## H at an asymmetric GB (misorientation angle 70°, planes (10 6̄ 4̄ 1)/(8 6̄ 2̄ 9̄)) in Ru (hcp), lowest-energy configuration found, 3.97 solute atoms/nm²
DFT (PBEsol) results
remark: not checked against measurements
average segregation energy per solute atom, referenced to the solute's most stable site in bulk Ru (negative = bound): -0.36 eV